DFT results

[PBEsol] zircon-type ScPO4 (#141), uniaxially strained by +1.5% along [110], zero transverse strain: total energy per atom referenced to zero strain = 1.130 meV atom⁻¹, uniaxial stress σ (positive in tension) = 2.884 GPa